| formula | symmetry | case | functional | remark | result |
|---|---|---|---|---|---|
| Ti2Pt3S3Se7 | P3m1 | +3.6% shear strain between [11-20] and [1-100] | HSE06+D3(BJ) | - | calculated E_gap 0.0 eV |
| ScZrP2 | P4/mmm | - | PET-OMAD-S (machine-learned potential) | - | bulk modulus 121 GPa |
| Ti2GeSiO8 | I-4, no. 82 | lattice fixed to that of Hf2GeSiO8 | GGA-PBEsol | - | calculated minimum direct band gap 2.421 eV |
| GeSb6S10 | R-3m, no. 166 | pressure: 1.5 GPa | B1WC | - | calculated minimum direct band gap 0.729 eV |
| HfTaNb2O8 | C2/m | - | PET-OMat-S (machine-learned potential) | without LO-TO splitting | highest optical phonon frequency at Γ 686 cm⁻¹ |
| thallium lithium manganese hydride Tl2LiMnH6 | P-3m1, no. 164 | lattice fixed to that of Cs2LiMnH6 | GGA-PBEsol | - | average nearest-neighbor distance ⟨d_NN⟩ 1.900 Å; mean distance d_avg of the 18 nearest atoms from the Tl site 3.362 Å |
| Ag2ZnIn2S5 | Cm | - | HSE06 hybrid DFT | - | calculated minimum direct band gap 1.285 eV |
| CdZnO2 | P3m1 | +0.5% uniaxial strain along [1-100] | HSE06 hybrid DFT | - | calculated E_gap 1.3 eV |
| zinc tin selenide ZnSn2Se3 | Immm, no. 71 | - | HSE06 hybrid DFT | - | D(E) averaged from about 0.2 eV below to about 0.2 eV above E_F 0.059 states/eV per atom |
| Co2PdSiO4 | Fmm2 | -3% biaxial strain in the (001) plane | mBEEF | - | calculated E_gap 0.6 eV |
| Ta-Al-W compound Ta4AlW5 | P4/mmm, no. 123 | biaxial ε_∥ = +1.2%, (100) plane | MACE-MPA-0 (machine-learned potential) | - | V/N 17 Å3/atom |
| LaSH | P-6m2, no. 187 | - | PET-OMAD-S (machine-learned potential) | - | bulk modulus 64 GPa |
| PtRb2BrCl2I | Amm2, no. 38 | - | PET-OMat-S (machine-learned potential) | - | E_form -1.3 eV/atom |
| HgAsP | I212121, no. 24 | - | PET-OMat-S (machine-learned potential) | - | V/N 26 Å3/atom |
| Be2Hf | P6/mmm | +2.25% uniaxial strain along [11-20] | GGA-PBEsol | without LO-TO splitting | highest optical phonon frequency at Γ 625 cm⁻¹ |
| FePt2Zn | P4/mmm | - | GGA-PBEsol | - | D(E) averaged from about 0.2 eV below to about 0.2 eV above E_F 0.475 states/eV per atom; mean carrier speed at the Fermi energy 5.596 10⁵ m/s; spin polarization ratio near the Fermi energy -38.54 %; largest single-site spin moment (m_max) 2.960 Bohr magnetons; M_orb for the most magnetic atomic species 0.066 Bohr magnetons |